DFT results

Calculations on CaYPd₄Si₂P₂ (P4mm, No. 99) (+1% uniaxial strain along [110]) with r²SCAN yield a mean transverse strain of -0.341 %.

With r²SCAN, we obtain for Mo₅Ge₃ (I4/mcm, No. 140) (-0.75% uniaxial strain along [001]) a mean transverse strain of 0.187 %.

With r²SCAN, we obtain for Co₃Si (P6₃/mmc, No. 194) (+1% uniaxial strain along [0001]) a mean transverse strain of -0.223 %.

Calculations on Mg₄GaSn₅ (P4/mmm, No. 123) (+2% uniaxial strain along [110]) with r²SCAN yield a mean transverse strain of -0.807 %.

Calculations on trirutile-type MgBi₂O₆ (+1.5% uniaxial strain along [110]) with r²SCAN yield a mean transverse strain of -0.152 %.

With r²SCAN, we obtain for Sc₄Ni₆SiGe (P3̄m1, No. 164) (+0.8% uniaxial strain along [11-20]) a mean transverse strain of -0.177 %.

With r²SCAN, we obtain for RuIrNi₄Al₂C (P4/mmm, No. 123) (+2.4% uniaxial strain along [110]) a mean transverse strain of -0.879 %.

Calculations on europium hydride chloride (EuHCl) (P4/nmm, No. 129) (+1% uniaxial strain along [110]) with GGA-PBEsol yield a mean transverse strain of -0.232 %.

With r²SCAN, we obtain for In2Ga2AsSb3 (R-3m) (-1.5% uniaxial strain along [0001]) a mean transverse strain of 0.591 %.

With GGA-PBEsol, we obtain for D019 Fe₃Ge (P6₃/mmc, No. 194) (+2.4% uniaxial strain along [0001]) a mean transverse strain of -0.537 %.

Calculations on BaBiSe₂F (P4/nmm, No. 129) (+1.5% uniaxial strain along [110]) with HSE yield a mean transverse strain of -0.398 %.

With HSE, we obtain for LiNbO2 (P63/mmc) (-2.4% uniaxial strain along [11-20]) a mean transverse strain of 0.493 %.

Calculations on NiO (R-3m) (+1.5% uniaxial strain along [1-100]) with GGA-PBEsol yield a mean transverse strain of -0.563 %.

With r²SCAN, we obtain for HfTi₃N₂ (P4mm, No. 99) (+0.75% uniaxial strain along [001]) a mean transverse strain of -0.191 %.

Calculations on lead metastannate (PbSnO₃) (R3̄, No. 148) (+1.5% uniaxial strain along [1-100]) with r²SCAN yield a mean transverse strain of -0.875 %.

With r²SCAN, we obtain for chromium gallium carbide MAX phase (+3% uniaxial strain along [0001]) a mean transverse strain of -0.822 %.

Calculations on TaSn₂Pt₂Se₁₀ (P3̄m1, No. 164) (-0.8% uniaxial strain along [1-100]) with r2SCAN+D3(BJ) yield a mean transverse strain of 0.317 %.

Calculations on TaSiGe (P3₁12, No. 151) (-2.4% uniaxial strain along [0001]) with r²SCAN yield a mean transverse strain of 0.480 %.

Calculations on calcium nickel nitride (CaNiN) (P4/mmm, No. 123) (+0.8% uniaxial strain along [001]) with r²SCAN yield a mean transverse strain of -0.134 %.

With HSE, we obtain for In₄Ga₂P₅As (P3m1, No. 156) (+4.5% uniaxial strain along [1-100]) a mean transverse strain of -1.128 %.

With r²SCAN, we obtain for HfNiAl (P6̄2m, No. 189) (-3.6% uniaxial strain along [1-100]) a mean transverse strain of 1.607 %.

Calculations on MgLaIrGe₂ (I4̄m2, No. 119) (+2.4% uniaxial strain along [001]) with r²SCAN yield a mean transverse strain of -0.694 %.

With r²SCAN, we obtain for Ti₂GaC (R3m, No. 160) (+1% uniaxial strain along [1-100]) a mean transverse strain of -0.180 %.

Calculations on Zr₃W₂ (I4/mmm, No. 139) (-1.6% uniaxial strain along [001]) with r²SCAN yield a mean transverse strain of 0.598 %.